Simulation summary

formula	symmetry	case	theory	remark	result	lab value
InGaAlN₃(100) surface	P2₁, monoclinic	9.8 Å thick	PBE	-	calculated Eg 1.40 eV	-
Zr₂GeSi₃N₈	C2/m, monoclinic	-	PBE	-	conduction-band effective mass 0.37 m0	-
TaNbAsP	Imm2, orthorhombic	-	PBE	doubtful	average vF 3.218 10⁵ m/s	-
TaNbWSe₄S₂	Cm, monoclinic	-	PBE+D3(BJ)	-	mixing energy relative to TaNbWS₆ and TaNbWSe₆ in the Cm structure -1.686 meV/atom	-
PtPdSi₂(100) surface	Pmn2₁, orthorhombic	7.1 Å thick	PBE	-	surface energy per unit area 1.38 J/m^2	-
Cd₂STe	P3m1, trigonal	-	PBEsol	-	ΔEf -0.46 eV atom⁻¹	-
TiGe2O6	C2	-	LAK	doubtful: it includes the strain energy of another functional's geometry	ΔEf -2.34 eV atom⁻¹	-
beta-NaFeO2-type ZnGeN₂(100) surface	-	8.3 Å thick	PBEsol	-	ionization energy 5.60 eV	-
SC16 GaAs	Pa-3	(110) surface, 9.7 Å film	LDA	-	ionization energy 4.89 eV	GaAs (F-43m): ionisation energy = 5.4 eV (single crystal, (110) face, cleaved surface, photoelectric yield spectra)
TiAl2	-	(010) film, about 12 Å thick	PBEsol	-	density of states within about 0.2 eV of the Fermi energy 0.475 states/eV per atom	-
Y₂Hf₂O₇(010) surface	C2/m, monoclinic	14.1 Å thick	PBEsol	-	⟨dNN⟩ 2.003 angstrom; geometric slab thickness excluding atomic radii 12.90 angstrom; minimum atomic pair distance r_min 1.926 angstrom	-
NiAgCu₂(100) surface	I4̄m2, tetragonal	5.5 Å thick	LDA	doubtful: it includes the strain energy of another functional's geometry	surface energy per unit area 1.91 J/m^2	-